DFT results

wurtzite Ga0.75Sc0.25N with In on 2.08% of the cation sites, stress-free, one quasi-random Ga35Sc12InN48 cell, single domain
functional: r2SCAN meta-GGA
remark: not checked against measurements
piezoelectric constant e33: 1.42 C/m²
piezoelectric constant e31: -0.49 C/m²
piezoelectric constant e15: -0.26 C/m²
piezoelectric constant e31,f of a clamped film: -1.11 C/m²

wz-AlN:Zn,Zr with 16.7% Zn and 16.7% Zr as percentages of all cation sites, single-domain (0001) epitaxial film, -3% biaxial strain, alloy modeled by one Al$_{32}$Zn$_{8}$Zr$_{8}$N$_{48}$ SQS
functional: r2SCAN meta-GGA
remark: not checked against measurements
piezoelectric constant e33: 1.34 C/m²
piezoelectric constant e31: -0.79 C/m²
piezoelectric constant e15: -0.57 C/m²
piezoelectric constant e31,f of a clamped film: -1.29 C/m²

orthorhombic Pca2_1 ZrO$_{2}$ with Al and Ga on 6.25% and 6.25% of the cation sites and compensating V_O on 3.12% of the O sites, fully relaxed, one Zr$_{28}$Al$_{2}$Ga$_{2}$O$_{62}$ special quasirandom structure (SQS), single-domain, x_1 along the long axis and x_3 along P, with P referenced to fluorite
functional: HSE06 hybrid DFT
remark: not checked against measurements; the polar phase is strongly distorted
piezoelectric constant e33: -1.15 C/m²
piezoelectric constant e31: -1.19 C/m²
piezoelectric constant e32: -1.40 C/m²
piezoelectric constant e15: -0.18 C/m²
piezoelectric constant e24: 0.67 C/m²

orthorhombic Pca2_1 HfO$_{2}$ with Gd and Ce on 6.25% and 3.12% of the cation sites and compensating V_O on 1.56% of the O sites, fully relaxed, one Hf$_{29}$Gd$_{2}$CeO$_{63}$ special quasirandom structure (SQS), single-domain, x_1 along the long axis and x_3 along P, with P referenced to fluorite
functional: HSE06 hybrid DFT
remark: not checked against measurements
piezoelectric constant e33: -1.22 C/m²
piezoelectric constant e31: -1.60 C/m²
piezoelectric constant e32: -1.36 C/m²
piezoelectric constant e15: -0.23 C/m²
piezoelectric constant e24: 0.53 C/m²

Ga$_{0.75}$Sc$_{0.25}$N (wurtzite), Gd content 4.17% of cation sites, 0 GPa, Ga$_{34}$Sc$_{12}$Gd$_{2}$N$_{48}$ quasirandom supercell, single configuration, one polar domain
functional: r2SCAN meta-GGA
remark: not checked against measurements
piezoelectric constant e33: 1.57 C/m²
piezoelectric constant e31: -0.50 C/m²
piezoelectric constant e15: -0.26 C/m²
piezoelectric constant e31,f of a clamped film: -1.24 C/m²

polar orthorhombic (Pca21) Hf0.5Zr0.5O2 with Mg on 6.25% of the cation sites and compensating vacancies on 3.12% of the O sites, stress-free, one quasi-random Hf15Zr15Mg2O62 cell, single domain, axis 1 the long one and 3 along the polarization as counted from fluorite
functional: r2SCAN meta-GGA
remark: not checked against measurements
piezoelectric constant e33: -0.70 C/m²
piezoelectric constant e31: -0.96 C/m²
piezoelectric constant e32: -1.15 C/m²
piezoelectric constant e15: -0.06 C/m²
piezoelectric constant e24: 0.68 C/m²

wz-AlN:Ca,Ge with 12.5% Ca and 12.5% Ge as percentages of all cation sites, 0 GPa, Al$_{36}$Ca$_{6}$Ge$_{6}$N$_{48}$ quasirandom supercell, single configuration, one polar domain
functional: DFT-LDA
remark: not checked against measurements
piezoelectric constant e33: 1.49 C/m²
piezoelectric constant e31: -0.59 C/m²
piezoelectric constant e15: -0.41 C/m²
piezoelectric constant e31,f of a clamped film: -1.13 C/m²

wz-AlN:Mg,Hf with 4.17% Mg and 4.17% Hf as percentages of all cation sites, 0 GPa, Al$_{44}$Mg$_{2}$Hf$_{2}$N$_{48}$ quasirandom supercell, single configuration, one polar domain
functional: DFT (PBEsol)
remark: not checked against measurements
piezoelectric constant e33: 1.78 C/m²
piezoelectric constant e31: -0.66 C/m²
piezoelectric constant e15: -0.34 C/m²
piezoelectric constant e31,f of a clamped film: -1.30 C/m²

wz-AlN:Ca,Ta with 4.17% Ca and 2.08% Ta as percentages of all cation sites, 0 GPa, Al$_{45}$Ca$_{2}$TaN$_{48}$ quasirandom supercell, single configuration, one polar domain
functional: r²SCAN+rVV10
remark: not checked against measurements
piezoelectric constant e33: 1.60 C/m²
piezoelectric constant e31: -0.60 C/m²
piezoelectric constant e15: -0.33 C/m²
piezoelectric constant e31,f of a clamped film: -1.14 C/m²

polar orthorhombic (Pca21) ZrO$_{2}$ with Fe on 12.5% of the cation sites and compensating vacancies on 3.12% of the O sites, fully relaxed, one Zr$_{28}$Fe$_{4}$O$_{62}$ special quasirandom structure (SQS), single-domain, x_1 along the long axis and x_3 along P, with P referenced to fluorite
functional: HSE06 hybrid DFT
remark: not checked against measurements; the polar phase is strongly distorted
piezoelectric constant e33: -1.33 C/m²
piezoelectric constant e31: -1.59 C/m²
piezoelectric constant e32: -1.75 C/m²
piezoelectric constant e15: -0.17 C/m²
piezoelectric constant e24: 0.57 C/m²

orthorhombic Pca2_1 ZrO$_{2}$ with La and Si on 6.25% and 3.12% of the cation sites and compensating V_O on 1.56% of the O sites, fully relaxed, one Zr$_{29}$La$_{2}$SiO$_{63}$ special quasirandom structure (SQS), single-domain, x_1 along the long axis and x_3 along P, with P referenced to fluorite
functional: HSE06 hybrid DFT
remark: not checked against measurements; the polar phase is strongly distorted
piezoelectric constant e33: -1.03 C/m²
piezoelectric constant e31: -1.51 C/m²
piezoelectric constant e32: -1.54 C/m²
piezoelectric constant e15: 0.06 C/m²
piezoelectric constant e24: 0.96 C/m²

wz-GaN:Ca,Sn with 8.33% Ca and 8.33% Sn as percentages of all cation sites, 0 GPa, Ga$_{40}$Ca$_{4}$Sn$_{4}$N$_{48}$ quasirandom supercell, single configuration, one polar domain
functional: HSE06 hybrid DFT
remark: not checked against measurements
piezoelectric constant e33: 1.01 C/m²
piezoelectric constant e31: -0.44 C/m²
piezoelectric constant e15: -0.33 C/m²
piezoelectric constant e31,f of a clamped film: -0.76 C/m²

polar orthorhombic (Pca21) ZrO2 with La on 6.25% of the cation sites and compensating vacancies on 1.56% of the O sites, (111) film at +1% biaxial strain, one quasi-random Zr30La2O63 cell, single domain, axis 1 the long one and 3 along the polarization as counted from fluorite
functional: r²SCAN+rVV10
remark: not checked against measurements
piezoelectric constant e33: -1.55 C/m²
piezoelectric constant e31: -2.06 C/m²
piezoelectric constant e32: -2.06 C/m²
piezoelectric constant e15: -0.33 C/m²
piezoelectric constant e24: 0.69 C/m²

polar orthorhombic (Pca21) Hf$_{0.5}$Zr$_{0.5}$O$_{2}$ with Lu on 6.25% of the cation sites and compensating vacancies on 1.56% of the O sites, (111) film, 0% biaxial strain, Hf$_{15}$Zr$_{15}$Lu$_{2}$O$_{63}$ SQS cell, single domain, axis 1 = long axis, axis 3 ∥ P (fluorite reference)
functional: DFT-LDA
remark: not checked against measurements
piezoelectric constant e33: -1.36 C/m²
piezoelectric constant e31: -0.88 C/m²
piezoelectric constant e32: -1.37 C/m²
piezoelectric constant e15: -0.09 C/m²
piezoelectric constant e24: 0.74 C/m²

polar orthorhombic (Pca21) Hf$_{0.5}$Zr$_{0.5}$O$_{2}$ with Eu on 18.8% of the cation sites and compensating vacancies on 4.69% of the O sites, fully relaxed, one Hf$_{13}$Zr$_{13}$Eu$_{6}$O$_{61}$ special quasirandom structure (SQS), single-domain, x_1 along the long axis and x_3 along P, with P referenced to fluorite
functional: HSE06 hybrid DFT
remark: not checked against measurements; the polar phase is strongly distorted; a more distorted form of the stress-free polar phase is lower
piezoelectric constant e33: -0.46 C/m²
piezoelectric constant e31: -0.22 C/m²
piezoelectric constant e32: -0.46 C/m²
piezoelectric constant e15: -0.02 C/m²
piezoelectric constant e24: 0.56 C/m²

wurtzite AlN with Sc on 33.3% of the cation sites, (0001) film at +2% biaxial strain, one quasi-random Al32Sc16N48 cell, single domain
functional: r²SCAN+rVV10
remark: not checked against measurements
piezoelectric constant e33: 3.29 C/m²
piezoelectric constant e31: -0.73 C/m²
piezoelectric constant e15: -0.12 C/m²
piezoelectric constant e31,f of a clamped film: -3.39 C/m²

polar orthorhombic (Pca2_1) ZrO$_{2}$, Sn on 3.12% of cation sites, uncompensated O vacancies on 3.12% of O sites, fully relaxed, one Zr$_{31}$SnO$_{62}$ special quasirandom structure (SQS), single-domain, x_1 along the long axis and x_3 along P, with P referenced to fluorite
functional: DFT-LDA
remark: not checked against measurements
piezoelectric constant e33: -2.02 C/m²
piezoelectric constant e31: -1.39 C/m²
piezoelectric constant e32: -2.08 C/m²
piezoelectric constant e15: -0.24 C/m²
piezoelectric constant e24: 0.76 C/m²

polar orthorhombic (Pca21) ZrO2 with Al on 3.12% of the cation sites, Y on 3.12% of the cation sites and compensating vacancies on 1.56% of the O sites, stress-free, one quasi-random Zr30AlYO63 cell, single domain, axis 1 the long one and 3 along the polarization as counted from fluorite
functional: HSE06 hybrid DFT
remark: not checked against measurements
piezoelectric constant e33: -1.39 C/m²
piezoelectric constant e31: -2.00 C/m²
piezoelectric constant e32: -1.66 C/m²
piezoelectric constant e15: -0.29 C/m²
piezoelectric constant e24: 0.70 C/m²

polar orthorhombic (Pca21) Hf0.5Zr0.5O2 with Gd on 18.8% of the cation sites and compensating vacancies on 4.69% of the O sites, stress-free, one quasi-random Hf13Zr13Gd6O61 cell, single domain, axis 1 the long one and 3 along the polarization as counted from fluorite
functional: r2SCAN meta-GGA
remark: not checked against measurements; the polar phase is strongly distorted; a more distorted form of the stress-free polar phase is lower
piezoelectric constant e33: -0.45 C/m²
piezoelectric constant e31: -0.01 C/m²
piezoelectric constant e32: -0.49 C/m²
piezoelectric constant e15: 0.04 C/m²
piezoelectric constant e24: 0.58 C/m²

polar o-phase of ZrO$_{2}$ (Pca2₁), ε$_{biax}$ = -2%, (001) film, monodomain, axes: 1 long, 3 along P (P = 0 in fluorite)
functional: DFT (PBEsol)
remark: not checked against measurements
piezoelectric constant e33: -0.90 C/m²
piezoelectric constant e31: -0.82 C/m²
piezoelectric constant e32: -1.88 C/m²
piezoelectric constant e15: -0.06 C/m²
piezoelectric constant e24: 0.90 C/m²

wurtzite AlN with In on 25% of the cation sites, with the dopants confined to every second basal plane, stress-free, Al36In12N48 cell, single domain
functional: r2SCAN meta-GGA
remark: not checked against measurements
piezoelectric constant e33: 1.14 C/m²
piezoelectric constant e31: -0.53 C/m²
piezoelectric constant e15: -0.37 C/m²
piezoelectric constant e31,f of a clamped film: -0.86 C/m²

wurtzite Al0.67Sc0.33N with B on 16.7% of the cation sites, (0001) film at -2% biaxial strain, one quasi-random Al24Sc16B8N48 cell, single domain
functional: DFT-LDA
remark: not checked against measurements
piezoelectric constant e33: 2.13 C/m²
piezoelectric constant e31: -0.83 C/m²
piezoelectric constant e15: -0.35 C/m²
piezoelectric constant e31,f of a clamped film: -2.10 C/m²

Pca2₁ ZrO$_{2}$ with Y on 6.25% and Nb on 6.25% of the cation sites, (001) film, +2% biaxial strain, Zr$_{28}$Y$_{2}$Nb$_{2}$O$_{64}$ SQS cell, single domain, axis 1 = long axis, axis 3 ∥ P (fluorite reference)
functional: r²SCAN+rVV10
remark: not checked against measurements
piezoelectric constant e33: -2.46 C/m²
piezoelectric constant e31: -3.46 C/m²
piezoelectric constant e32: -2.43 C/m²
piezoelectric constant e15: -0.60 C/m²
piezoelectric constant e24: 0.60 C/m²

wz-Al$_{0.67}$Sc$_{0.33}$N:Zn,Hf with 2.08% Zn and 2.08% Hf as percentages of all cation sites, 0 GPa, Al$_{30}$Sc$_{16}$HfZnN$_{48}$ quasirandom supercell, single configuration, one polar domain
functional: r2SCAN meta-GGA
remark: not checked against measurements
piezoelectric constant e33: 2.51 C/m²
piezoelectric constant e31: -0.70 C/m²
piezoelectric constant e15: -0.23 C/m²
piezoelectric constant e31,f of a clamped film: -2.30 C/m²

GaN (wurtzite), Er content 50% of cation sites, 0 GPa, Ga$_{24}$Er$_{24}$N$_{48}$ quasirandom supercell, single configuration, one polar domain
functional: DFT (PBEsol)
remark: not checked against measurements
piezoelectric constant e33: 2.42 C/m²
piezoelectric constant e31: -0.50 C/m²
piezoelectric constant e15: -0.16 C/m²
piezoelectric constant e31,f of a clamped film: -2.26 C/m²

wurtzite AlN with Li on 4.17% of the cation sites and Hf on 8.33% of the cation sites, stress-free, one quasi-random Al42Hf4Li2N48 cell, single domain
functional: r²SCAN+rVV10
remark: not checked against measurements
piezoelectric constant e33: 1.82 C/m²
piezoelectric constant e31: -0.64 C/m²
piezoelectric constant e15: -0.30 C/m²
piezoelectric constant e31,f of a clamped film: -1.32 C/m²

wurtzite AlN with Yb on 8.33% of the cation sites, stress-free, one quasi-random Al44Yb4N48 cell, single domain
functional: r2SCAN meta-GGA
remark: not checked against measurements
piezoelectric constant e33: 1.67 C/m²
piezoelectric constant e31: -0.63 C/m²
piezoelectric constant e15: -0.30 C/m²
piezoelectric constant e31,f of a clamped film: -1.21 C/m²

Al$_{0.75}$Sc$_{0.25}$N (wurtzite), Ga content 50% of cation sites, 0 GPa, Ga$_{24}$Sc$_{12}$Al$_{12}$N$_{48}$ quasirandom supercell, single configuration, one polar domain
functional: r2SCAN meta-GGA
remark: not checked against measurements
piezoelectric constant e33: 1.61 C/m²
piezoelectric constant e31: -0.55 C/m²
piezoelectric constant e15: -0.26 C/m²
piezoelectric constant e31,f of a clamped film: -1.27 C/m²

w-AlN with 12.5% Hf and 4.17% compensating vacancies on the cation sublattice, 0 GPa, Al$_{40}$Hf$_{6}$N$_{48}$ quasirandom supercell, single configuration, one polar domain
functional: DFT-LDA
remark: not checked against measurements
piezoelectric constant e33: 2.69 C/m²
piezoelectric constant e31: -0.64 C/m²
piezoelectric constant e15: -0.28 C/m²
piezoelectric constant e31,f of a clamped film: -1.94 C/m²

orthorhombic Pca2_1 ZrO$_{2}$:Sc (6.25% of cation sites) with compensating vacancies on 1.56% and additional uncompensated vacancies on 3.12% of the O sites, fully relaxed, one Zr$_{30}$Sc$_{2}$O$_{61}$ special quasirandom structure (SQS), single-domain, x_1 along the long axis and x_3 along P, with P referenced to fluorite
functional: HSE06 hybrid DFT
remark: not checked against measurements
piezoelectric constant e33: -1.51 C/m²
piezoelectric constant e31: -1.52 C/m²
piezoelectric constant e32: -1.49 C/m²
piezoelectric constant e15: -0.22 C/m²
piezoelectric constant e24: 0.62 C/m²

polar orthorhombic (Pca21) HfO$_{2}$ with Ti on 6.25% of the cation sites, (111) film, 0% biaxial strain, Hf$_{30}$Ti$_{2}$O$_{64}$ SQS cell, single domain, axis 1 = long axis, axis 3 ∥ P (fluorite reference)
functional: r²SCAN+rVV10
remark: not checked against measurements
piezoelectric constant e33: -1.59 C/m²
piezoelectric constant e31: -2.17 C/m²
piezoelectric constant e32: -1.76 C/m²
piezoelectric constant e15: -0.38 C/m²
piezoelectric constant e24: 0.65 C/m²

polar orthorhombic (Pca21) ZrO$_{2}$ with Sc on 6.25% of the cation sites and compensating vacancies on 1.56% of the O sites, (111) film, +3% biaxial strain, Zr$_{30}$Sc$_{2}$O$_{63}$ SQS cell, single domain, axis 1 = long axis, axis 3 ∥ P (fluorite reference)
functional: r2SCAN meta-GGA
remark: not checked against measurements; the polar phase is strongly distorted
piezoelectric constant e33: -2.83 C/m²
piezoelectric constant e31: -5.09 C/m²
piezoelectric constant e32: -4.24 C/m²
piezoelectric constant e15: -0.38 C/m²
piezoelectric constant e24: 1.10 C/m²